At the SOGGA level, Al5Sb3O3 (Pmm2, orthorhombic) shows an energy of formation of -1.00 eV/atom. At the PET-OMat-S (machine-learned potential) level, Hf4Cr (I4/m, tetragonal) (in the unit cell of Ta4Cr) (remark: without LO-TO splitting) shows a top optical phonon of 239 cm-1. At the WC level, Heusler ScCu2In (Fm-3m, cubic) shows a density of states within about 0.2 eV of the Fermi level of 0.378 states/eV per atom and a mean Fermi velocity of 5.926 10⁵ m/s. At the PET-OMat-S+D3(BJ) (machine-learned potential) level, C2H3AgClN (P21/m, monoclinic) (under an applied pressure of 4.5 GPa) (remark: without LO-TO splitting) shows a top optical phonon of 3068 cm-1. At the DD-r²SCANH level, Cs4CuBr3 (Cmmm, orthorhombic) shows a theoretical band gap of 3.98 eV. At the HSE06 level, L21 MnCo2Ge (uniaxial strain ε = +1.6% along [111]) shows a lowest optical phonon at the zone centre (negative if imaginary) of 195.4 cm⁻¹. At the PBEsol level, Sr2Ir3Ag (R-3m, rhombohedral) shows a bulk modulus of 133 GPa. According to r2SCAN, CdInGaSe2Te2 (C2, monoclinic) (under an applied pressure of 2 GPa) has a longest distance from In to its first shell of neighbours of 2.770 Å and a change in volume of -5.531 %.